{"formula": "a-Ga2O3", "case": "Ga atom (bonded to 6 O; to 5 O without the defect; 3.97 Å from the defect) at an O vacancy (charge 0; the missing O was bonded to 3 Ga; nearest metals Ga at 1.7 Å, Ga at 1.9 Å, Ga at 3.1 Å, Ga at 3.2 Å and Ga at 3.7 Å)", "xc": "LAK on r²SCAN geometries", "remark": "such values missed their lab check; a learned potential made the glass; includes a lasting rearrangement of the glass", "⁷¹Ga NMR quadrupolar coupling parameter C_Q [MHz]": 13.0}
{"formula": "Σ3 [1-10] (11-1)/(-1-15) ATGB in rocksalt ZrN", "xc": "RPBE", "remark": "not checked against measurements; a lower structure may exist", "work of separation [J m⁻²]": 2.16}
{"formula": "oxygen vacancy near the a-HfO2/a-InGaZnO4 interface", "case": "at a depth of 4.3 Å in amorphous HfO2 from interface 1, 3-fold coordinated by Hf", "xc": "HSE06", "remark": "one site in one model; a charge may be bound only by the small cell", "net spin moment of the cell at charge 0 [μ_B]": 0.00, "minimum hafnium–hafnium separation across the vacancy in the 0 charge state [Å]": 3.16}
{"formula": "YCu2Sn2", "sg": "P4/nmm, No. 129", "case": "DFT-r2SCAN optimised crystal structure", "xc": "r2SCAN", "Fermi velocity averaged over the Fermi surface [×10⁵ m/s]": 7.56}